intermetallic CoPdNi$_2$ in P$\bar{6}$m2, no. 187 | PBEsol | N(E) within ~0.4 eV of E$_F$ 1.226 states/eV per atom | electron spin polarization in an energy window around E$_F$ -65.38 % | maximum site-projected spin moment 1.819 Bohr magnetons
TiNi$_5$Si (titanium nickel silicide) in P4/mmm, no. 123, Fe incorporated on the Ni sublattice (Fe$_{Ni}$) (12-fold site), 1/20 substitution | PBEsol | N(E) within ~0.4 eV of E$_F$ 0.456 states/eV per atom
intermetallic Mg$_3$LaRh$_8$ in Cm, no. 8, neutral vacancy on the Rh sublattice (V$_{Rh}$) (site 2 of 4), supercell size: 36 atoms | HSE06 | N(E) within ~0.4 eV of E$_F$ 0.539 states/eV per atom
intermetallic V$_5$MnRu$_6$ in Cmmm, no. 65 | r2SCAN (remark: not the ground state) | N(E) within ~0.4 eV of E$_F$ 0.876 states/eV per atom | electron spin polarization in an energy window around E$_F$ 40.73 % | maximum site-projected spin moment 3.724 Bohr magnetons
Ba$_6$RhSb$_2$ (barium rhodium antimonide) in P31m, no. 157, neutral native Rh interstitial (Rh$_{i}$), supercell size: 27 atoms | r2SCAN | N(E) within ~0.4 eV of E$_F$ 0.645 states/eV per atom
Mg3Ni2PdGa3 in P-6 | WC | N(E) within ~0.4 eV of E$_F$ 0.446 states/eV per atom
GeCr$_2$VSe$_6$ in R3, no. 146, Bi incorporated on the Ge sublattice (Bi$_{Ge}$), 1/4 substitution | r2SCAN | N(E) within ~0.4 eV of E$_F$ 0.335 states/eV per atom | electron spin polarization in an energy window around E$_F$ 50.38 % | net spin magnetic moment per cell 30.91 Bohr magnetons | maximum site-projected spin moment 3.098 Bohr magnetons
SrAg6Sn2 in P4/mmm, neutral Sr vacancy, 36-atom cell | r2SCAN+SOC | N(E) within ~0.4 eV of E$_F$ 0.317 states/eV per atom